Computed values

| compound | space group | system | method | remark | workfunction [eV] |
|---|---|---|---|---|---|
| tetragonal TiW2 | I4/mmm, no. 139 | (001)-oriented surface, 14.2 Å film | DFT-PBEsol | - | 4.2 |
| tetragonal Hf5TiRh4 | P4/mmm, no. 123 | (101)-oriented surface, 9.6 Å film | hybrid DFT (HSE06) | - | 4.1 |
| trigonal La2Fe3 | P-3m1, no. 164 | (10-10)-oriented surface, 3.5 Å film | DFT-PBEsol | - | 3.5 |
| Ag3CuAl2 | - | (110) film, about 9 Å thick (on the ordered crystal's own axes), with Pt for the outermost Ag | vdW-DF2 | doubtful | 4.5 |
| orthorhombic ZrMoSi | Pnma, no. 62 | (001)-oriented surface, 16.3 Å film | hybrid DFT (HSE06) | - | 4.1 |
| rhombohedral Ti7Sn4 | R-3m, no. 166 | (10-11)-oriented surface, 14.3 Å film | r2SCAN-L | - | 3.7 |
| orthorhombic InPd4Sb3 | Imm2, no. 44 | (010)-oriented surface, 11.2 Å film | r2SCAN+SOC | doubtful: the cells may differ in a second way, such as a distortion that only some of them made, so their differences needn't come from the stated change | 5.0 |
| δ-Pd2Al3 | - | (11-20)-oriented surface, 4.2 Å film | DFT (r2SCAN) | - | 4.7 |